First-principles data

| compound | space group | theory | remark | maximum zone-center phonon frequency (no LO-TO splitting) [cm⁻¹] |
|---|---|---|---|---|
| LiGeBiTe3 | P3m1 | PET-OMat-S (machine-learned potential) | without LO-TO splitting | 212 |
| HfPd5In4 | P4/mmm, tetragonal | PBEsol | without LO-TO splitting | 164 |
| CoPdNi2 | P-6m2, hexagonal | SevenNet-0 (machine-learned potential) | without LO-TO splitting | 297 |
| Sc2AsS | R-3m, rhombohedral | PBEsol | without LO-TO splitting | 307 |